Simulation summary

YAgAu$_{2}$ [I4/mmm]
functional: DFT (r2SCAN)
D(E) averaged from about 0.2 eV below to about 0.2 eV above E$_{F}$: 0.475 states/eV per atom
⟨v$_{F}$⟩: 7.604 10⁵ m/s
orientationally averaged unscreened plasma frequency: 6.394 eV
bare in-plane plasma frequency ω$_{p}$,ab: 6.388 eV
Drude plasma energy ħω_p along the c axis: 6.407 eV
directionally averaged resistivity–mean free path product: 10.21 10⁻¹⁶ Ω m²

Mg$_{3}$Mn$_{3}$Se$_{4}$Te$_{2}$ [P3m1], lattice fixed to that of Mg$_{3}$Zn$_{3}$Se$_{4}$Te$_{2}$
functional: hybrid DFT (HSE06)
net spin moment: 1.25 μB/atom

HfNb2Ti3N6 [P312], on the lattice of HfNb2Mo3N6
functional: DFT-PBEsol
D(E) averaged from about 0.4 eV below to about 0.4 eV above E$_{F}$: 0.505 states/eV per atom

Ti2AlC [R-3m]
functional: DFT (r2SCAN)
D(E) averaged from about 0.2 eV below to about 0.2 eV above E$_{F}$: 0.315 states/eV per atom
⟨v$_{F}$⟩: 4.355 10⁵ m/s
orientationally averaged unscreened plasma frequency: 3.686 eV
bare in-plane plasma frequency ω$_{p}$,ab: 4.311 eV
Drude plasma energy ħω_p along the c axis: 1.893 eV
directionally averaged resistivity–mean free path product: 17.94 10⁻¹⁶ Ω m²

InAl$_{4}$PAs$_{4}$ [R3m], +0.75% axial strain in the [0001] direction
functional: DFT (r2SCAN)
mean strain normal to the load axis: -0.152 %

PtAu$_{5}$ [Cmmm], (100) plane strained biaxially by -1.2%
functional: SevenNet-l3i5 (machine-learned potential)
mean atomic volume: 17.6 Å³ per atom

InAlSb2 [R3m], +1.6% uniaxial strain along [11-20]
functional: vdW-DF3-opt1
remark: doubtful: the gap is so narrow that the bands may be crossed or inverted
theoretical smallest direct gap: 0.105 eV

LuO2 [P-1]
functional: DFT-PBEsol
D(E) averaged from about 0.2 eV below to about 0.2 eV above E$_{F}$: 0.455 states/eV per atom